Simulation summary

| Formula | Space group | Method | Formation energy [eV/atom] |
|---|---|---|---|
| In3AlN3Sb | #156 | PET-OMat-S (machine-learned potential) | -0.19 |